First-principles data

With DFT (r2SCAN), we obtain for B1 C1 Ti2 in P-3m1 a calculated band gap of 0.00 eV. With r2SCAN+rVV10, we obtain for Bi1 Mn1 Ni2 in P6_3/mmc an energy of formation of 0.01 eV per atom. Calculations on Ta2OsSi in P42/n with DFT (r2SCAN) yield a net moment of 0.00 μB per atom. Calculations on Co1 Mn2 Zn1 in Pm-3m with DFT (r2SCAN) yield a volume of 13.0 Å³ per atom. Calculations on In1 Mn2 Th2 in Cmmm with DFT (r2SCAN) yield a bulk modulus of 63 GPa. With DFT (r2SCAN), we obtain for Co3 Ge3 Sc1 in Pnma an energy of formation of -0.31 eV per atom. Calculations on Cd1 Hf1 Li2 Mg1 O5 in Cm with the RPA on the volume (on r2SCAN's orbitals) yield a volume by the RPA of 10.43 Å³ per atom. With HSEsol, we obtain for La6In2BCl in Fm-3m a volume of 31.3 Å³ per atom. With PBEsol+DMFT at 600 K with a fixed double counting, we obtain for C7 Fe1 Ti6 in R-3 (double counting: fixed, bands: pbesol, kelvin: 600) a magnetic ions' share of the states at the poorer edge of the gap by DMFT, taken as 0 if there is no gap or a wide band sets it of 0.00 %. Calculations on Ag1 Ga3 Y4 in Imma with DFT (r2SCAN) (remark: the magnetic order is undecided) yield a largest atomic moment of 0.11 μB, a magnetisation of 0.05 T and a size of the spin polarisation at Fermi level of 24 %. With DFT (r2SCAN), we obtain for germanium disulfide (GeS2) in Fd-3m an energy of formation of -0.24 eV per atom. Experiment gives GeS2 (phase not stated) a formation enthalpy of -125.4 kJ/mol (298 K). Calculations on Ag1 Na1 O2 in P2_1/c with DFT (r2SCAN) yield an energy of formation of -0.76 eV per atom. With DFT (r2SCAN), we obtain for W4 Zn3 in Fmmm a net moment of 0.00 μB per atom. Calculations on NiIn4C2 in C2/m with DFT (r2SCAN) yield a volume of 19.3 Å³ per atom. Calculations on NiP2O6 in C2/c with r2SCAN+U yield a shear modulus of 47 GPa and a Young's modulus of 118 GPa. Calculations on NaSc3Sb2O8 in P-3m1 with r2SCAN+rVV10 yield a density of 3.79 g/cm³, an energy above competing phases of 236 meV/atom and a cohesive energy of 5.62 eV/atom.